{"compound": "the reaction N2O* → NO* + N* on Rh(111) precovered with 1.9 (EtCp) per nm²", "system": "1.57 nm² cell", "method": "rev-vdW-DF2", "remark": "not checked against measurements", "ΔE_r (each adsorbed species calculated separately) [eV]": -1.74}
{"compound": "the reaction Ni(CH2CHCH2)(Cp)* → Ni(Cp)* + CH2CHCH2* on Al-terminated NiAl(100)", "method": "r2SCAN+rVV10//rev-vdW-DF2", "remark": "this method puts whole depositions too far uphill", "ΔE_r (each adsorbed species calculated separately) [eV]": -1.33}
{"compound": "reaction Ti(CH3CH(CH2)O)(CH3CH(CH3)O)* → Ti(CH3CH(CH3)O)* + CH3CH(CH2)O* on Si/Ti-terminated Ti5Si3(0001)", "method": "RPBE//rev-vdW-DF2", "remark": "this method puts whole depositions too far uphill; the program warned about an electronic state", "ΔE_r (each adsorbed species calculated separately) [eV]": 0.49}
{"compound": "CH₃C(CH₃)CH₃(ads) → CH₃C(CH₂)CH₃(ads) + H(ads) on RuAl(110) with mixed Al/Ru termination", "method": "rev-vdW-DF2", "remark": "not checked against measurements", "ΔE_r (each adsorbed species calculated separately) [eV]": -0.82}
{"compound": "*CH₂C(O)CHC(CH)O + *O → *CHC(O)CHC(CH)O + *OH on Ir(100)", "method": "optB88-vdW//rev-vdW-DF2", "remark": "not checked against measurements", "ΔE_r (each adsorbed species calculated separately) [eV]": -0.08}
{"compound": "the reaction Al(C2H5)Cl* → AlCl* + C2H5* on Al/Cu-terminated η2-CuAl(001) (axes b < c < a)", "method": "optB88-vdW//rev-vdW-DF2", "remark": "this method puts whole depositions too far uphill", "ΔE_r (each adsorbed species calculated separately) [eV]": -0.02}
{"compound": "Al(C₂H₅)₂F(a) → Al(C₂H₅)₂(a) + F(a) on the Al-terminated (101̄1) face of Ni₂Al₃", "method": "r2SCAN+rVV10//rev-vdW-DF2", "remark": "this method puts whole depositions too far uphill", "ΔE_r (each adsorbed species calculated separately) [eV]": -0.03}
{"compound": "fluorine-assisted abstraction Si₂H₆* + F* → SiH₃SiH₂* + HF* on Ru(0001) precovered with 11.8 F per nm²", "system": "simulation cell of 1.02 nm² in the surface plane", "method": "RPBE//rev-vdW-DF2", "remark": "not checked against measurements; it may split as it lands; an adsorbed state may be short-lived", "ΔE_r (each adsorbed species calculated separately) [eV]": -1.22}
{"compound": "CH₃OH* → CH₂OH* + H* on Mo(110) already carrying 8.0 × 10¹⁴ O adatoms/cm²", "system": "simulation cell of 1.12 nm² in the surface plane", "method": "RPBE//rev-vdW-DF2", "remark": "not checked against measurements", "ΔE_r (each adsorbed species calculated separately) [eV]": 0.37}
{"compound": "surface reaction Al(C₂H₅)I* → AlI* + C₂H₅* on θ-phase CuAl₂(101) (Al/Cu termination)", "method": "r2SCAN+rVV10//rev-vdW-DF2", "remark": "this method puts whole depositions too far uphill", "ΔE_r (each adsorbed species calculated separately) [eV]": 0.04}